First-principles data

Formula & Case & Functional & Remark & Gibbs free energy barrier at 25 °C (largest rise from the reactants or any preceding minimum) [kJ mol⁻¹] & per-bond log10 TST rate (rate in s⁻¹) for 1 M etchant at T = 25 °C \\
\hline
the aqueous cleavage of the Si-O bond of Si(CH3)3-OSiH3 (a cluster model of a low-k organosilicate) by H3PO4 & 3 further explicit waters, etchant at 1 mol/L, direct path with no adduct & PBE0-D3(BJ)/SMD//B3LYP-D4 & this method missed its lab check & 105.0 & -5.6 \\